DFT results

Q: What does r2SCAN on HSE06 geometries give for the complex formed by gallium-site boron and a gallium-on-arsenic antisite defect in zinc-blende GaAs (charge -1, spin 1/2, about Cs symmetry, nucleus: As with 4 Ga at 2.45 to 2.51 Å, 3.95 Å from the atom with the most spin, mean of 2 alike)?
A: The quadrupole coupling eQVzz/h of ⁷⁵As is 22.6 MHz and the net spin on the atom (in its Voronoi cell) is 0.076 electrons.